| crystal | space group | case | method | density of states N(E) averaged over approximately EF ± 0.2 eV [states/eV per atom] |
|---|---|---|---|---|
| (1 0 0) Zr2Y3CaN6 surface | C2/m, monoclinic | 21.3 Å slab | MS-PBEl | 0.137 |